Computed values

According to rev-vdW-DF2, MoOCl3 on B/Mo(110) at an B precoverage of 23.2 atoms/nm² (A = 1.12 nm²) (remark: this method missed its lab check on clean surfaces; an adsorbed state may be short-lived; it may split as it lands) has a change in adsorption energy from the clean surface (positive if weaker) of 1.96 eV.